Calculated properties

Crystal, Space group, Case, Theory, Remark, Result
HfMoSi, Pnma, (210) surface, "PET-MAD, on structures that it relaxed and DFT didn't", "on (210), next to Hf and Mo", co-adsorption energy of neighbouring NH3 fragments from a machine-learning interatomic potential at its own optimised geometries -2.31 eV
(1-21) Co4FeNi7 surface, "P-1, no. 2", -, r2SCAN, -, WF 4.97 eV
BaCaBi3, Imm2, -, r2SCAN+rVV10, -, crystallographic density Dx 7.53 g/cc; decomposition energy (negative if stable) 51 meV atom⁻¹; cohesive energy (E_coh) 3.22 eV atom⁻¹; density of states at the Fermi level 0.47 per eV per atom
GaMg2N4Sb, "Pmn2_1, no. 31", Na in an interstitial position (Na_{i}), "the study of a defect (r2SCAN, against HSE06's band edges)", -, "defect formation energy at mid-gap under the most favorable growth conditions 1.93 eV; formation energy of interstitial Na at mid-gap, referenced to elemental Na 1.01 eV"
YFe4Ge2, P42/mnm, -, r2SCAN, -, magnetization M 1.41 Bohr magnetons per atom
Be2CoIr, "Fm-3m, no. 225", -, r2SCAN, -, modulus of rigidity 116 GPa; Young modulus 292 GPa
(112) Ga2GdNi surface, "Cmcm, no. 63", -, r2SCAN, -, WF 3.86 eV
LaN3Ta, "Imma, no. 74", -, r2SCAN, -, magnetization M 0.20 Bohr magnetons per atom